DFT results

Cu(111) (clean surface), N atom (bonded to 2 C and Zr; N-C 1.45 Å, N-Zr 2.08 Å) of intact adsorbed Zr(NMe2)4, coverage 0.67 per nm²; r2SCAN ΔSCF on r2SCAN+rVV10 geometries (remark: not checked against measurements); initial-state part of the N 1s shift (relative to N bonded to 2 C and Zr in gaseous Zr(NMe2)4, after adding the adsorbate-free surface's work function) 1.54 eV
hexagonal La2O3(0001) hydroxylated to 10.0 OH groups/nm², N atom (in C8H20N2OTa; bonded to 2 C and Ta) of the adsorbed product of the step O-Ta(NtBu)(NEt2)2* + H2O → O-Ta(NtBu)(NEt2)(OH)* + HNEt2 (earlier: Ta(NtBu)(NEt2)3 binds at O-H and loses NEt2 as HNEt2), coverage 0.83 per nm²; r2SCAN ΔSCF on r2SCAN+rVV10 geometries (remark: not checked against measurements; one of several forms of this termination; the surface is metastable, as it has a lower form; the product may have lower forms); initial-state part of the N 1s shift (relative to N bonded to 2 C and Ta in gaseous Ta(NtBu)(NEt2)3) -0.77 eV
SiO2-on-Si3N4 structure, N atom (bonded to 2 Si at 1.68 to 1.72 Å and 1 Al at 1.86 Å; bonded to the added Al; 2.9 Å into the amorphous Si3N4 from the interface) at a Si dangling bond (backed by three N) with Al in place of the Si (charge -1; spin moment 1 μB; 2.1 Å into the amorphous Si3N4 from the interface) in a stack; PBEsol ΔSCF on HSE06 geometries (remark: atoms' shifts narrowly missed their lab check; one small model of the interface); initial-state part of the defect-induced N 1s BE shift (same atom, with vs. without the defect) -1.38 eV; final-state contribution to the N 1s core-level shift relative to the same atom without the defect -0.16 eV
Ru(0001) with 1 ML of H in fcc sites, N atom (in C16H40N4Ta, which has no bond to the surface; bonded to H, 2 C and Ta) of reacted Ta(NtBu)(NEt2)3 (turned into C16H40N4Ta (with H from the slab, with no bond to the surface)), coverage 0.63 per nm²; r2SCAN ΔSCF on r2SCAN+rVV10 geometries (remark: not checked against measurements; other products may be lower); initial-state part of the N 1s shift (relative to N bonded to 2 C and Ta in gaseous Ta(NtBu)(NEt2)3, after adding the adsorbate-free surface's work function) 3.99 eV
Al0.25Ga0.75N grown pseudomorphically on GaN(0001), N atom (bonded to 4 Ga at 1.94 to 1.96 Å; 3.2 Å from the defect's centre; 4.2 Å into the GaN from the interface at the Ga face (0001) of GaN) at an N vacancy (charge 0; spin moment 1 μB; 4.2 Å into the GaN from the interface at the Ga face (0001) of GaN) in a stack; PBEsol ΔSCF on HSE06 geometries (remark: atoms' shifts narrowly missed their lab check; one small model of the interface; the alloy is an ordered stand-in); initial-state part of the defect-induced N 1s BE shift (same atom, with vs. without the defect) 0.03 eV; final-state contribution to the N 1s core-level shift relative to the same atom without the defect -0.16 eV